compound & system & theory & remark & result \\
\hline
Cr adatom on a free-standing 1H-TaS2 monolayer with a V_S2 column vacancy (top and bottom S of the same column missing) & adsorbed state, 46-atom supercell of the sheet & rev-vdW-DF2 & - & work function on the adatom side of the sheet 5.60 eV \\
initially bare TiN(100), after replacing 8.4 N per nm² by 2 O each & 0.71 nm² cell & r2SCAN+rVV10 & a rebuilt layer, which a real surface needn't reach & work function Φ 3.59 eV; work-function difference, modified minus unmodified surface 0.78 eV \\